First-principles data

* ordered Ba2Zn0.75Hg0.25As0.5P1.5 [P1, no. 1]: N12 (remark: doubtful: it includes the strain energy of another functional's geometry) energy of mixing from Ba4Hg2AsP3 and Ba4Zn2AsP3 in the P1 structure 2.719 meV/atom